Calculated properties

tetragonal CuAl2 (I4/mcm), isolated [100] nanowire with a diameter of 0.8 nm, made, 21 atoms per repeat, as Al14Cu7, 300 K, current along the wire by DFT-r2SCAN (remark: not checked against measurements) -> ballistic conductance Gb 4.95 G₀, conductance per unit cross-section in the ballistic limit 0.763 ×10¹⁵ S/m², area-normalized ballistic conductance relative to bulk 0.822, (σ/τ)/(σ/τ)_bulk at equal constant τ 0.632
cubic W (Im-3m), isolated [100] nanowire with a diameter of 0.76 nm, made, 9 atoms per repeat, 300 K, current along the wire by PBEsol on rescaled r²SCAN geometries (remark: not checked against measurements) -> ballistic electrical conductance for a chemical potential shift of -0.2 eV 10.0 G₀, ballistic electrical conductance for a chemical potential shift of -0.1 eV 12.2 G₀, ballistic electrical conductance for a chemical potential shift of +0.1 eV 11.2 G₀, ballistic electrical conductance for a chemical potential shift of +0.2 eV 10.5 G₀